## dehydrated a-SiO2 surface carrying free OH groups (1.4 per nm²) alongside strained, exposed Si atoms, C atom (in CH3O; bonded to 3 H and O) of reacted Hf(OMe)4 (split into C3H9HfO3 (on O and Si) and CH3O (on Si)), adsorbed at an areal density of 0.69/nm²
r2SCAN on r2SCAN+rVV10 geometries results
remark: one small patch, and a learned potential made the glass; the surface is metastable, as it has a lower form; other products may be lower
Bader charge of C (ground state): 0.49 e
Bader charge of C (with the core hole, counting its charge): -0.57 e
adsorbate's gain of Bader electrons with the core hole (which overstates the charge transfer): 0.08